Simulation summary

1. MgAu$_2$Al (P4/mmm): MACE-MPA-0 (machine-learned potential) arithmetic mean of the Voigt and Reuss shear moduli 25.87 GPa, aggregate Young's modulus Y (VRH) 71.21 GPa, elastic modulus C$_{11}$ 141.3 GPa, elastic modulus C$_{12}$ 56.22 GPa, elastic modulus C$_{13}$ 88.81 GPa, elastic modulus C$_{33}$ 115.7 GPa
2. SiBiSe$_3$ (P-31m): PET-OMAD-S+D3(BJ) (machine-learned potential) arithmetic mean of the Voigt and Reuss shear moduli 16.41 GPa, aggregate Young's modulus Y (VRH) 42.36 GPa, elastic modulus C$_{11}$ 68.93 GPa, elastic modulus C$_{12}$ 26.20 GPa, elastic modulus C$_{13}$ 18.11 GPa, elastic modulus C$_{33}$ 48.02 GPa
3. Sn$_3$Ge$_2$Si (Imm2): GFN1-xTB (tight binding) arithmetic mean of the Voigt and Reuss shear moduli 25.07 GPa, aggregate Young's modulus Y (VRH) 66.95 GPa, Poisson's ratio (Voigt–Reuss–Hill average) 0.335, hardness (Vickers, empirical estimate) 3.785 GPa, polycrystalline longitudinal elastic wave velocity v$_l$ 4.380 km/s, aggregate shear-wave velocity V$_S$ 2.180 km/s
4. MgBi$_2$O$_6$ (P-31m): vdW-DF-C09 arithmetic mean of the Voigt and Reuss shear moduli 45.00 GPa, aggregate Young's modulus Y (VRH) 117.8 GPa, elastic modulus C$_{11}$ 201.7 GPa, elastic modulus C$_{12}$ 106.6 GPa, elastic modulus C$_{13}$ 70.58 GPa, elastic modulus C$_{33}$ 102.4 GPa
5. K6OPo2 (P-3m1): PET-MAD-S 1.6 (machine-learned potential) arithmetic mean of the Voigt and Reuss shear moduli 10.92 GPa, aggregate Young's modulus Y (VRH) 26.96 GPa, elastic modulus C$_{11}$ 35.33 GPa, elastic modulus C$_{12}$ 6.61 GPa, elastic modulus C$_{13}$ 10.10 GPa, elastic modulus C$_{33}$ 28.09 GPa
6. CsLaSe$_2$ (R-3m): PET-OMAD-S (machine-learned potential) arithmetic mean of the Voigt and Reuss shear moduli 14.28 GPa, aggregate Young's modulus Y (VRH) 37.34 GPa, elastic modulus C$_{11}$ 50.67 GPa, elastic modulus C$_{12}$ 21.29 GPa, elastic modulus C$_{13}$ 22.67 GPa, elastic modulus C$_{33}$ 56.67 GPa
7. In$_4$Ga$_2$P$_5$As (P3m1): PET-OMat-S (machine-learned potential) arithmetic mean of the Voigt and Reuss shear moduli 32.95 GPa, aggregate Young's modulus Y (VRH) 83.47 GPa, elastic modulus C$_{11}$ 106.9 GPa, elastic modulus C$_{12}$ 37.78 GPa, elastic modulus C$_{13}$ 30.68 GPa, elastic modulus C$_{33}$ 124.9 GPa
8. ordered BeCd$_{0.5}$Zn$_{1.5}$Te$_3$ (P3m1): PET-OMat-S (machine-learned potential) arithmetic mean of the Voigt and Reuss shear moduli 20.48 GPa, aggregate Young's modulus Y (VRH) 53.17 GPa, elastic modulus C$_{11}$ 73.13 GPa, elastic modulus C$_{12}$ 28.39 GPa, elastic modulus C$_{13}$ 25.62 GPa, elastic modulus C$_{33}$ 91.11 GPa
9. NbRhAl$_2$ (P4/mmm): MACE-MPA-0 (machine-learned potential) arithmetic mean of the Voigt and Reuss shear moduli 84.47 GPa, aggregate Young's modulus Y (VRH) 218.7 GPa, elastic modulus C$_{11}$ 261.7 GPa, elastic modulus C$_{12}$ 106.7 GPa, elastic modulus C$_{13}$ 146.3 GPa, elastic modulus C$_{33}$ 282.9 GPa
10. CsBiSTe (R3m): PET-OMat-S+D3(BJ) (machine-learned potential) arithmetic mean of the Voigt and Reuss shear moduli 16.73 GPa, aggregate Young's modulus Y (VRH) 42.79 GPa, elastic modulus C$_{11}$ 55.39 GPa, elastic modulus C$_{12}$ 17.09 GPa, elastic modulus C$_{13}$ 22.27 GPa, elastic modulus C$_{33}$ 56.67 GPa
11. Zr$_6$AlO (R-3): MACE-MPA-0 (machine-learned potential) arithmetic mean of the Voigt and Reuss shear moduli 24.49 GPa, aggregate Young's modulus Y (VRH) 67.91 GPa, elastic modulus C$_{11}$ 154.3 GPa, elastic modulus C$_{12}$ 76.65 GPa, elastic modulus C$_{13}$ 61.44 GPa, elastic modulus C$_{33}$ 190.5 GPa
12. CoPt$_4$Ni (P4/mmm): MACE-MPA-0 (machine-learned potential) arithmetic mean of the Voigt and Reuss shear moduli 86.62 GPa, aggregate Young's modulus Y (VRH) 232.4 GPa, elastic modulus C$_{11}$ 398.9 GPa, elastic modulus C$_{12}$ 150.1 GPa, elastic modulus C$_{13}$ 199.0 GPa, elastic modulus C$_{33}$ 308.8 GPa